Calculated properties

[r²SCAN+rVV10] bare α-Al2O3(1-102), etch step Cl2(g) → Cl (on 1 Al) + Cl (on 1 O) (Cl2 breaking its Cl-Cl bond), 1.22 nm² cell (remark: so low a frequency is only rough): lower bound on the transition state's imaginary frequency = 117 cm-1